Relaxed structures from a DFT study of the reaction Rh(CH2CHCHCH2)(Cp)* + O* → Rh(Cp)* + CH2CHCHCH2O* on Rh(211) precovered with 7.9 O per nm²

They can include metastable forms and reference structures, such as a clean host or a free molecule. Learned potentials proposed many of the starting structures, and made any amorphous part.

A slab (O14Rh120), relaxed in rev-vdW-DF2 with the first 60 atoms held:
134
Lattice="13.4753 0 0 -2.6951 13.2031 0 0 0 25" pbc="T T F"
Rh 6.738 0 6
Rh -0.27 1.32 6
Rh 6.199 2.641 6
Rh -0.808 3.961 6
Rh 5.66 5.281 6
Rh -1.347 6.601 6
Rh 5.121 7.922 6
Rh -1.887 9.242 6
Rh 4.582 10.562 6
Rh -2.426 11.883 6
Rh 2.156 0.44 6.778
Rh 8.624 1.76 6.778
Rh 1.617 3.081 6.778
Rh 8.085 4.401 6.778
Rh 1.078 5.721 6.778
Rh 7.546 7.042 6.778
Rh 0.539 8.362 6.778
Rh 7.007 9.682 6.778
Rh 0 11.002 6.778
Rh 6.468 12.323 6.778
Rh 11.05 0.88 7.556
Rh 4.043 2.2 7.556
Rh 10.511 3.521 7.556
Rh 3.504 4.841 7.556
Rh 9.972 6.161 7.556
Rh 2.965 7.482 7.556
Rh 9.433 8.802 7.556
Rh 2.426 10.122 7.556
Rh 8.894 11.443 7.556
Rh 1.887 12.763 7.556
Rh 0 0 8.334
Rh 6.468 1.32 8.334
Rh -0.539 2.641 8.334
Rh 5.929 3.961 8.334
Rh -1.078 5.281 8.334
Rh 5.39 6.601 8.334
Rh -1.617 7.922 8.334
Rh 4.851 9.242 8.334
Rh -2.156 10.562 8.334
Rh 4.312 11.883 8.334
Rh 8.894 0.44 9.112
Rh 1.887 1.76 9.112
Rh 8.355 3.081 9.112
Rh 1.347 4.401 9.112
Rh 7.816 5.721 9.112
Rh 0.808 7.042 9.112
Rh 7.277 8.362 9.112
Rh 0.27 9.682 9.112
Rh 6.738 11.002 9.112
Rh -0.269 12.323 9.112
Rh 4.312 0.88 9.89
Rh 10.78 2.2 9.89
Rh 3.773 3.521 9.89
Rh 10.241 4.841 9.89
Rh 3.234 6.161 9.89
Rh 9.702 7.482 9.89
Rh 2.695 8.802 9.89
Rh 9.163 10.122 9.89
Rh 2.156 11.443 9.89
Rh 8.624 12.763 9.89
Rh 12.111 6.61 10.639
Rh 5.108 7.914 10.626
Rh 11.025 11.891 10.621
Rh 4.04 13.19 10.628
Rh -0.263 1.334 10.667
Rh 6.19 2.619 10.651
Rh 12.644 3.978 10.688
Rh 5.649 5.253 10.665
Rh 11.567 9.263 10.656
Rh 4.572 10.544 10.685
Rh 2.123 0.467 11.434
Rh 8.613 1.756 11.397
Rh 1.604 3.093 11.411
Rh 8.053 4.379 11.414
Rh 7.527 7.026 11.378
Rh 0.53 8.371 11.392
Rh 6.975 9.661 11.404
Rh -0.015 11.001 11.43
Rh 6.459 12.311 11.379
Rh 1.032 5.733 11.483
Rh 11.036 0.875 12.198
Rh 4.027 2.208 12.165
Rh 10.507 3.508 12.177
Rh 3.48 4.859 12.18
Rh 9.951 6.141 12.155
Rh 2.946 7.481 12.171
Rh 9.431 8.791 12.168
Rh 2.439 10.14 12.161
Rh 8.866 11.448 12.192
Rh 1.837 12.763 12.158
Rh -1.633 8.004 12.939
Rh 13.427 0.013 13.018
Rh 6.467 1.234 12.989
Rh 12.845 2.641 13.035
Rh 5.433 6.546 12.955
Rh 11.288 10.592 13.028
Rh 5.951 3.902 13.075
Rh 12.3 5.372 13.118
Rh 4.86 9.179 13.064
Rh 4.331 11.796 13.083
Rh 8.917 0.357 13.704
Rh 8.367 3.044 13.711
Rh 7.783 5.716 13.678
Rh 7.341 8.295 13.694
Rh 6.791 10.921 13.716
Rh 1.243 4.469 13.798
Rh 0.834 7.061 13.849
Rh 0.271 9.761 13.839
Rh -0.349 12.397 13.82
Rh 1.832 1.816 13.871
Rh 9.785 7.42 14.442
Rh 9.101 10.023 14.431
O 7.145 0.026 14.489
Rh 2.168 11.603 14.524
O -2.189 11.952 14.501
Rh 8.568 12.617 14.535
Rh 4.43 1.057 14.622
Rh 10.696 2.159 14.616
Rh 3.846 3.749 14.633
Rh 3.477 6.351 14.632
O -0.609 8.193 14.608
O 0.373 2.889 14.69
Rh 10.099 4.744 14.656
Rh 2.791 9.072 14.685
O 5.561 2.798 14.772
O 4.522 8.123 14.778
O 11.327 6.154 14.889
O 2.451 4.854 15.333
O 0.824 12.744 15.392
O 2.986 2.128 15.498
O 9.23 3.235 15.495
O 1.982 7.416 15.479
O 1.378 10.096 15.49
O 11.401 0.802 15.744
